## amorphous Si-La-Ti-B-O (cation ratio Si:La:Ti:B = 55:30:10:5)
r2SCAN+rVV10 results
remark: a learned potential made the glass
optical relative permittivity ε_opt: 3.04
total static dielectric constant: 10.9